DFT results

LiMg2Ge [Fm-3m, No. 225] / LDA / density of states within about 0.2 eV of the Fermi level: 0.472 states/eV per atom / mean Fermi velocity: 7.814 10⁵ m/s
MAX-phase V2GaN, +1% uniaxial strain along [0001] / AM05 / density of states within about 0.2 eV of the Fermi level: 0.787 states/eV per atom
body-centered cubic Ir / PBEsol / density of states within about 0.2 eV of the Fermi level: 1.879 states/eV per atom / spin polarisation near the Fermi level: -10.73 % / largest spin moment on one atom: 0.391 μB / energy relative to the fcc structure: 657.5 meV/atom
NaCl-type HfC, -3% uniaxial strain along [001] / r2SCAN / density of states within about 0.2 eV of the Fermi level: 0.121 states/eV per atom / energy relative to the unstrained cell: 18.57 meV/atom / uniaxial stress, positive in tension: -16.77 GPa
VSiC2 [P63mc, No. 186] / LDA / density of states within about 0.2 eV of the Fermi level: 0.519 states/eV per atom
NiPd [R-3m], on the lattice of NiFe / r2SCAN / density of states within about 0.2 eV of the Fermi level: 0.710 states/eV per atom / mean Fermi velocity: 4.657 10⁵ m/s / spin polarisation near the Fermi level: -56.47 % / largest spin moment on one atom: 0.840 μB
InB3P4 [R3m, No. 160] / PBE / density of states within about 0.2 eV of the Fermi level: 0.203 states/eV per atom
NbTiWSi6 [P2, No. 3] / optB88-vdW / density of states within about 0.2 eV of the Fermi level: 0.358 states/eV per atom